compound  case  theory  remark  absolute height of the 1st of 2 peaks in the oxygen K-edge absorption spectrum [Mb]  X-ray absorption cross-section σ at the 2nd of 2 O K-edge peaks [Mb]
low-density amorphous structure of InGaZnO4 at 4.75 grams per cubic centimetre  O atom (neighbours Ga at 1.84 Å (which has 4 O), In at 2.12 Å (5 O), In at 2.13 Å (6 O)), defect-free, quenched sample 3, 1 eV broadening, energy scale calibrated to ZnO's measured peak  LAK with a full core hole on r2SCAN geometries  not checked against measurements; a learned potential made the glass  0.98  0.80